{"compound": "Be2Ta3", "space_group": "P4/mbm, no. 127", "system": "(310) surface", "method": "r2SCAN meta-GGA", "surface energy [J/m²]": 2.98}
{"compound": "GaTi2Si3", "space_group": "C2, no. 5", "system": "(130) surface", "method": "r2SCAN meta-GGA", "surface energy [J/m²]": 1.58}
{"compound": "Ca3WO6", "space_group": "P21/c", "system": "(10-2) surface", "method": "r2SCAN meta-GGA", "remark": "perhaps lowered by a distortion", "surface energy [J/m²]": 1.14}
{"compound": "sulvanite-type copper tantalum sulfide", "space_group": "P-43m, no. 215", "system": "(100) surface", "method": "r2SCAN meta-GGA", "surface energy [J/m²]": 0.49}